Formula & Space group & Method & Im ε_inter at ħω = 3 eV & Im ε_inter at ħω = 5 eV \\
\hline
calcium nickel germanide Ca3Ni2Ge7 & Cmmm & r²SCAN & 16 & 7.1 \\